First-principles data

1. BeZn2SSe2 in P3m1, trigonal: PBEsol θD from elastic constants 331.7 K
2. Ga4PAs3 in Pmm2: PET-MAD-S 1.6 (machine-learned potential) θD from elastic constants 341.4 K